With PBEsol on HSE06 geometries, we obtain for Ga on Si's site next to S on C's site in 4H-SiC [P63mc] (4H polytype, charge 0, spin 1/2, on the hexagonal site of C and the hexagonal site of Si, about C1 symmetry, nucleus: S with 3 Si at 2.16 to 2.19 Å and 1 Ga at 2.28 Å, part of the defect, 2.19 Å from the atom with the most spin) (remark: may not be the lowest state of this charge; the cell is far too small for this state; sensitive to the k-mesh; the isotropic part lacks core polarization) an A_iso(³³S) of 56.5 MHz and a ³³S axial hyperfine coupling constant b (where A∥ = a + 2b) of 1.28 MHz.

Calculations on S on the O site neighboring H at an interstitial site in m-hafnium dioxide (charge 0, spin 1/2, on the O site with 3 Hf at a mean 2.08 Å, about C1 symmetry, nucleus: S with 1 H at 1.84 Å and 3 Hf at 2.39 to 2.57 Å, part of the defect, 1.84 Å from the atom with the most spin) with r²SCAN on HSE06 geometries (remark: this charge is never the stable one; the isotropic part lacks core polarization) yield an A_iso(³³S) of 33.2 MHz and a ³³S axial hyperfine coupling constant b (where A∥ = a + 2b) of 31.9 MHz.

Calculations on Ga on the As site neighboring S on the As site in zinc-blende gallium(III) arsenide (charge +1, spin 1, about Cs symmetry, nucleus: S with 4 Ga at 2.44 to 2.50 Å, part of the defect, 4.03 Å from the atom with the most spin) with HSE06 (remark: the ground state is unsure; the isotropic part lacks core polarization) yield an A_iso(³³S) of -0.85 MHz and a ³³S axial hyperfine coupling constant b (where A∥ = a + 2b) of 0.20 MHz.

Calculations on S on the N site neighboring Sc on the Al site in wurtzite aluminum nitride (charge 0, spin 1/2, about Cs symmetry, nucleus: S with 3 Al at 2.19 Å and 1 Sc at 2.39 Å, part of the defect, 2.39 Å from the atom with the most spin) with PBEsol on HSE06 geometries (remark: the isotropic part lacks core polarization) yield an A_iso(³³S) of -6.70 MHz and a ³³S axial hyperfine coupling constant b (where A∥ = a + 2b) of -0.35 MHz.

Calculations on S on the N site neighboring H at an interstitial site in c-boron nitride (charge +1, spin 1/2, about Cs symmetry, nucleus: S with 4 B at 1.72 to 1.80 Å, part of the defect, 1.72 Å from the atom with the most spin) with PBEsol on HSE06 geometries (remark: this charge is never the stable one; the isotropic part lacks core polarization) yield an A_iso(³³S) of -8.14 MHz and a ³³S axial hyperfine coupling constant b (where A∥ = a + 2b) of -0.95 MHz.

Calculations on As on Si's site next to S on Si's site in diamond cubic Si [Fd-3m] (charge 0, spin 1/2, about Cs symmetry, nucleus: S with 3 Si at 2.28 to 2.31 Å, part of the defect, 2.3 Å from the atom with the most spin) with PBEsol on HSE06 geometries (remark: the cell is far too small for this state; the isotropic part lacks core polarization) yield an A_iso(³³S) of 118 MHz and a ³³S axial hyperfine coupling constant b (where A∥ = a + 2b) of 0.89 MHz.